the reaction Mo(C6H6)(CO)3* → Mo(cyclo[CCHCHCHCHCH])(CO)3* + H* on Mo(110) precovered with 11.4 O per nm², 1.75 nm² cell
functional: harmonic transition-state theory on RPBE//rev-vdW-DF2
remark: the layer has a lower arrangement that the search missed; the layer rearranges into a higher form than its reference, and a lower one may exist
log10 of the reverse rate coefficient in s⁻¹ per surface site at 300 °C, for unit coverages of the reacting species: -6.6
log10 of the unblocked reaction probability per gas-surface encounter at 300 °C (no blocking by the layer): -34.5

the reaction SiH4* → SiH3* + H* on Si-terminated hexagonal MoSi2(10-11)
functional: harmonic transition-state theory on RPBE//rev-vdW-DF2
remark: the saddle is mainly another motion than the bond's breaking
log10 of the reverse rate coefficient in s⁻¹ per surface site at 300 °C, for unit coverages of the reacting species: 4.3
log10 of the probability of reaction per surface impingement from the gas at 300 °C: -6.3

the reaction CH2CH2I* → CH2ICH* + H* on Ru(0001)
functional: harmonic transition-state theory on optB88-vdW//rev-vdW-DF2
remark: the same calculation in rev-vdW-DF2 missed its lab check on barriers; only an estimate, as no saddle converged; a reactant or product has no intact minimum
log10 of the reverse rate coefficient in s⁻¹ per surface site at 300 °C, for unit coverages of the reacting species: 10.3